| crystal | space group | method | result |
|---|---|---|---|
| Hg8SSe7 | P3m1 | PET-OMAD-S (machine-learned potential) | VRH shear modulus G 12.94 GPa; E_Hill 35.75 GPa; single-crystal elastic constant C11 67.83 GPa; single-crystal elastic constant C12 44.94 GPa; single-crystal elastic constant C13 36.74 GPa; single-crystal elastic constant C33 80.61 GPa |
| Li4OCl2 | I4/mmm | SevenNet-0 (machine-learned potential) | VRH shear modulus G 20.67 GPa; E_Hill 52.88 GPa; single-crystal elastic constant C11 65.72 GPa; single-crystal elastic constant C12 19.26 GPa; single-crystal elastic constant C13 29.13 GPa; single-crystal elastic constant C33 76.03 GPa |
| Mo2WS4Te2 | Cm | rVV10 | VRH shear modulus G 29.37 GPa; E_Hill 73.77 GPa; polycrystalline Poisson's ratio ν (Hill average) 0.256; reciprocal of the direction-averaged inverse hole effective mass 1.002 m_e |
| Ru2CaO6 | P-31m | MACE-MPA-0 (machine-learned potential) | VRH shear modulus G 29.90 GPa; E_Hill 78.20 GPa; single-crystal elastic constant C11 165.0 GPa; single-crystal elastic constant C12 83.27 GPa; single-crystal elastic constant C13 41.15 GPa; single-crystal elastic constant C33 58.57 GPa |